Computed values

According to r²SCAN+D3(BJ), B2ClBr5 (space group Pm) (at 8 GPa) (remark: without LO-TO splitting) has a highest phonon wavenumber at q = 0 (without LO–TO splitting) of 913 cm-1.